amorphous In-Ga-Zn oxide (In:Ga:Zn = 1:3:2), Ga atom (neighbours O at 1.82, 1.82 and 1.86 Å; nearest metal Zn at 2.93 Å; 1.79 Å from the defect) at an O vacancy (charge +1; the missing O was bonded to 1 In and 2 Ga; nearest metals Ga at 1.8 Å, Ga at 1.9 Å, In at 2.7 Å, Zn at 3.4 Å and In at 3.5 Å) by r²SCAN (remark: a learned potential made the glass; this form is never the stable one in HSE06) => s contribution to the local spin moment in the PAW sphere 0.043 electrons, p spin population ρ_p inside the atom's PAW sphere 0.069 electrons, l = 2 spin population in the atom's PAW augmentation sphere 0.013 electrons
reaction [CH3][N]1[Si]2[N]([CH3])[C]12[CH3]* → cyclo[C(CH3)N(CH3)SiN(CH3)]* on Ir(111) by optB88-vdW//rev-vdW-DF2 (remark: not checked against measurements) => ΔE_rxn (species adsorbed separately) 0.50 eV